Simulation summary

Compound	System	Method	Remark	Result
amorphous InGaZnO4	O atom (bonded to 2 In and 2 Ga; 3.54 Å from the defect) at interstitial H (charge -1; as a hydroxyl; nearest metals Ga at 2.5 Å, Ga at 2.7 Å, In at 2.7 Å, Zn at 2.7 Å and Ga at 2.8 Å)	HSE06 on r2SCAN geometries	such values missed their lab check; a learned potential made the glass; it may ionize in a larger cell; metals trap two of the electrons, and in HSE06 such forms are almost never as stable as charge +1; includes a lasting rearrangement of the glass	C_Q(¹⁷O) 2.90 MHz
Si(100)-2×1:H, with a single H on every dimer atom	reaction GeCl4 → GeCl3* + Cl*, 1.18 nm² periodic slab, gas held at 10 Pa	transition-state theory on r2SCAN+rVV10	this method missed its lab check on sticking probabilities; with estimated vibrations	log10 of the net turnover frequency in s⁻¹ at 150 °C, neglecting competing reactions -24.4; log10 of the net turnover frequency in s⁻¹ at 250 °C, neglecting competing reactions -19.6; log10 of the net turnover frequency in s⁻¹ at 350 °C, neglecting competing reactions -16.4; log10 of the net turnover frequency in s⁻¹ at 450 °C, neglecting competing reactions -14.0
amorphous InGaZnO_x (In/Ga/Zn molar ratio 2/1/1)	O atom (bonded to 2 In and 1 Ga; 3.41 Å from the defect) at an O vacancy (charge +2; the missing O was bonded to 2 In, 1 Ga and 1 Zn; nearest metals In at 2.1 Å, Zn at 2.4 Å, Ga at 2.4 Å, In at 2.7 Å and In at 3.5 Å)	DFT-r2SCAN	such values missed their lab check; a learned potential made the glass; the structure isn't a minimum in HSE06	C_Q(¹⁷O) 5.19 MHz; quadrupolar asymmetry 0.30
amorphous Si52N56H16 (a model of Si-rich SiN:H at 13 at.% H concentration)	reaction Si-Si + HF → Si-F + H-Si of one molecule with one Si-Si bond, at one 2.56 Å bond picked for a low transition state, with the attacked Si bonded to 1 H, 2 N and 1 Si, and the leaving Si to 1 N and 3 Si at angles of 89°, 118° and 126° to the bond, at the transition state	r2SCAN+rVV10	the glass is a bond-switching model; other bonds change too; the highest of 4 saddles; a higher saddle may lie on the way	imaginary frequency ωi of the unstable mode in an otherwise rigid glass 606 1/cm; separation between the attacked Si and the departing Si 2.52 Å; distance between the attacked Si and the F of the molecule 3.53 Å; interatomic distance between the reacting molecule's F and the migrating H 1.12 Å; distance between the leaving-group silicon and the transferring hydrogen 1.89 Å
a-In-Ga-O (cation ratio In:Ga = 1:5)	O atom (bonded to 3 In and 1 Ga; 3.05 Å from the defect) at interstitial H (charge -1; as H on metal; nearest metals Ga at 1.6 Å, In at 2.5 Å, Ga at 3.0 Å, Ga at 3.2 Å and Ga at 3.5 Å)	DFT-r2SCAN	not checked against measurements; a learned potential made the glass; usually not the lowest form at this charge; without the cell's charged background, about 0.2 eV higher per unit of positive charge; with the core hole its sign may differ	O 1s XPS binding energy shift (initial-state approximation) referenced to the mean of all O sites in the defect-free film -0.15 eV; defect-induced initial-state shift in the O 1s binding energy of the same atom -0.05 eV
SiI3N(CH3)2* decomposition to SiI2N(CH3)2* + I* on the Si termination of C49-TiSi2(021) in the a < c < b cell setting	-	r2SCAN+rVV10//rev-vdW-DF2	not checked against measurements	ΔrE for separately adsorbed species -1.83 eV
CNH2* → NH2* + C* on Hf/N-terminated HfN(100)	-	r2SCAN+rVV10//rev-vdW-DF2	not checked against measurements; the program warned about an electronic state	ΔrE for separately adsorbed species -1.12 eV
amorphous InGaZnO_x (In/Ga/Zn molar ratio 1/2/1)	In atom (neighbours O at 2.05, 2.15, 2.16, 2.17, 2.31 and 2.42 Å; nearest metal Zn at 3.13 Å; 4.06 Å from the defect) at an O vacancy (charge +1; the missing O was bonded to 3 Ga; nearest metals Ga at 1.8 Å, Ga at 1.8 Å, Ga at 2.4 Å, Ga at 3.3 Å and Zn at 3.4 Å)	LAK on r2SCAN geometries	not checked against measurements; a learned potential made the glass; the isotropic part lacks core polarization; this form is never the stable one in HSE06	¹¹⁵In isotropic hyperfine coupling constant 12.7 MHz; smallest-magnitude principal value of the ¹¹⁵In hyperfine tensor 11.6 MHz; middle eigenvalue of the In-115 hyperfine matrix (ordered by magnitude) 12.2 MHz; principal ¹¹⁵In hyperfine coupling constant of greatest magnitude 14.5 MHz